{"compound": "amorphous In-Zn oxide (In:Zn = 2:1)", "system": "In atom (with a share of the trapped electrons; neighbours O at 2.20, 2.26, 2.30 and 2.53 Å; nearest metal Zn at 2.80 Å; 2.45 Å from the defect) at interstitial H (charge -1; as a hydroxyl; nearest metals In at 2.4 Å, In at 2.7 Å, In at 2.7 Å, In at 2.8 Å and Zn at 2.8 Å)", "method": "LAK ΔSCF on r²SCAN geometries", "remark": "not checked against measurements; a learned potential made the glass; the structure isn't a minimum in HSE06; it may ionize in a larger cell; metals trap two of the electrons, and in HSE06 such forms are almost never as stable as charge +1; without the cell's charged background, about 0.2 eV higher per unit of positive charge", "core-electron binding energy shift ΔCEBE of In 3d from the In mean in the defect-free film [eV]": -0.02}
{"compound": "α-GaN", "system": "B_Ga-Cd_Ga pair, charge 0, spin 1/2, about C1 symmetry, nucleus: Ga with 4 N at 1.93 to 2.03 Å, 2.03 Å from the atom with the most spin", "method": "HSE06 hybrid DFT", "⁶⁹Ga nuclear quadrupole coupling eQV_zz/h [MHz]": 22.4, "quadrupolar asymmetry parameter η_Q": 0.40, "net unpaired spin inside the atomic Voronoi polyhedron [electrons]": -0.007, "s-projected spin magnetization within the atom's PAW sphere [electrons]": -0.005, "N_p↑ − N_p↓ in the atom's PAW sphere [electrons]": -0.009, "N_d↑ − N_d↓ in the atom's PAW sphere [electrons]": 0.007}
{"compound": "clean Au(111) single-crystal surface", "system": "ordered monolayer of the amine C4H11N (R-NH2 → RNH2*, R = butyl), 3.92 molecules per square nanometre, with 2 in the computational cell", "method": "rev-vdW-DF2", "remark": "this kind of calculation missed its lab check; such tilts were far too large; without the herringbone reconstruction; not every molecule is bonded to the surface", "mean tilt angle θ of the tails relative to the surface normal [degrees]": 63}
{"compound": "C54-TiSi2(111) surface step SiCl4(a) → SiCl3(a) + Cl(a) (Si-terminated, 3.7 CH3CH(CH3)O/nm² preadsorbed)", "system": "1.36 nm² surface supercell", "method": "harmonic transition-state theory on r²SCAN+rVV10//rev-vdW-DF2", "remark": "the same calculation in rev-vdW-DF2 missed its lab check on clean surfaces' barriers; the surface itself rearranges; the barrier may be too low, as DFT didn't follow the whole path; may be too fast, as any rise to the separated fragments isn't counted", "200 °C forward rate constant, log10(k/s⁻¹)": 1.1, "300 °C forward rate constant, log10(k/s⁻¹)": 3.2, "400 °C forward rate constant, log10(k/s⁻¹)": 4.8, "log10 γ (reaction probability per gas-phase collision with the surface, no blocking by the layer, 300 °C)": -8.6}
{"compound": "Si(100)-2×1 with the dangling bond of every dimer atom saturated by one H", "system": "etch step Br2(g) → Br (held as an anion, near the surface but with no covalent bond to it) + Br (on a further Si and its neighbour Si), with the surface's Si-Si parted (the first reaction of Br2 near the Si-Si dimer bond of (*Si)2(*SiH)SiBr), 1.18 nm² supercell", "method": "transition-state theory on HSE06-D3(BJ)//r²SCAN+rVV10", "remark": "r2SCAN+rVV10 missed its lab check on barriers; another bond may react more easily", "log10 reaction rate (s⁻¹ per free site, from gas, 1 Torr, 25 °C)": 0.9, "log10 reaction rate (s⁻¹ per free site, from gas, 1 Torr, 250 °C)": 1.4, "log10 reaction rate (s⁻¹ per free site, from gas, 1 Torr, 600 °C)": 1.9, "log10 of the forward rate constant (s⁻¹) at 25 °C, starting from the adsorbed reactant": 4.3, "log10 of the forward rate constant (s⁻¹) at 250 °C, starting from the adsorbed reactant": 7.7, "log10 of the forward rate constant (s⁻¹) at 600 °C, starting from the adsorbed reactant": 9.6}
{"compound": "clean (111) surface of Cu2O", "system": "reaction Cu* + HCl(g) + 2 NH3(g) → Cu vacancy holding 1 H + CuCl(NH3)2(g) at a top Cu atom (originally bonded to 1 O), surface unit cell of 1.24 nm²", "method": "HSE06-D3(BJ)//r²SCAN+rVV10", "remark": "not checked against measurements; its electronic state is in doubt", "overall reaction energy per atom removed [eV]": 0.21}
{"compound": "Ru2Al3", "space_group": "I4/mmm", "system": "Zr_Ru defect", "method": "r2SCAN meta-GGA", "q_Bader(Zr) [e]": 1.12, "local magnetic moment on Zr [μB]": 0, "defect relaxation volume [Å^3]": 12.0, "d_min(Zr-Ru) [angstrom]": 2.61, "d_min(Zr-Al) [angstrom]": 2.76}
{"compound": "monoclinic HfO2", "space_group": "P21/c", "system": "C_O-Y_Hf pair, energetically preferred configuration in each charge state", "method": "DD-r²SCAN", "remark": "not checked against measurements", "V_rel (q = 0) [Å^3]": 10.0}